{"compound": "rhombohedral SmCuO2", "space_group": "R-3m, #166", "system": "(01-12) slab", "method": "the study of adsorption in HSE06+D4 (starting from r2SCAN's structures)", "adsorption energy E_ads of CO calculated using HSE06 with the D4 dispersion correction [eV]": -0.40}
{"compound": "BiCuOSe", "space_group": "P4/nmm", "system": "(102) surface", "method": "the study of adsorption in HSE06+D4 (starting from r2SCAN+rVV10's structures)", "adsorption energy E_ads of CO calculated using HSE06 with the D4 dispersion correction [eV]": -0.66}
{"compound": "tetragonal CuGa5Te8", "space_group": "P-42m, #111", "system": "(001) slab", "method": "the study of adsorption in HSE06+D4 (starting from r2SCAN+rVV10's structures)", "adsorption energy E_ads of CO calculated using HSE06 with the D4 dispersion correction [eV]": -0.64}
{"compound": "AgCuHgI4", "space_group": "I-4", "system": "(001) surface", "method": "the study of adsorption in HSE06+D4 (starting from r2SCAN's structures)", "adsorption energy E_ads of CO calculated using HSE06 with the D4 dispersion correction [eV]": -0.65}